First-principles data

Q: What does DFT-PBEsol give for W4Ta5 (P-3m1, #164)?
A: The resistivity ρ at 300 K is 9 uOhm cm.

Q: What does DFT-r2SCAN give for GaZr3 (Pm-3n, #223)?
A: The resistivity ρ at 300 K is 56 uOhm cm.

Q: What does DFT-PBEsol give for Hf2Y2GeSi (P4mm, #99)?
A: The resistivity ρ at 300 K is 57 uOhm cm.

Task: estimate the DFT-PBEsol result for ZnMg3N (Pm-3m, #221).
Answer: resistivity ρ at 300 K 22 uOhm cm

Q: What does DFT-PBEsol give for LaYGaSn (Amm2)?
A: The resistivity ρ at 300 K is 67 uOhm cm.

Task: estimate the DFT-r2SCAN result for ZrSc2Zn2 (I4/mmm, #139) (remark: doubtful).
Answer: resistivity ρ at 300 K 48 uOhm cm

Task: estimate the DFT-r2SCAN result for Cu2Ir3La (P6/mmm, #191).
Answer: resistivity ρ at 300 K 43 uOhm cm

Task: estimate the DFT-r2SCAN result for ScSb (P63/mmc) (at 2 GPa).
Answer: resistivity ρ at 300 K 20 uOhm cm